Computed values

SbAs3Se6 (#11) by PET-OMAD-S+D3(BJ) (machine-learned potential) → VRH shear modulus G 14.23 GPa, E_VRH 38.38 GPa, isotropic Poisson ratio (VRH) 0.349
AuMn4C2As (#187) by PET-OMat-S (machine-learned potential) → VRH shear modulus G 56.23 GPa, E_VRH 152.5 GPa, C11 267.6 GPa, C12 144.2 GPa, C13 137.7 GPa, C33 222.2 GPa